Formula, Symmetry, Theory, Result
CaAs2O6, P-31m, r²SCAN, "mean linear thermal expansion at 300 K in the full quasi-harmonic approximation by r2SCAN 6.5 10⁻⁶/K; share of the positive part of the expansion at 300 K that modes with a negative Grüneisen parameter cancel, by r2SCAN 1 %; lowest thermal expansion in any direction at 300 K by r2SCAN 5.4 10⁻⁶/K; highest thermal expansion in any direction at 300 K by r2SCAN 8.1 10⁻⁶/K"
Sc3AsTe2, C2/m, PBEsol, magnetic moment 0.00 μB/atom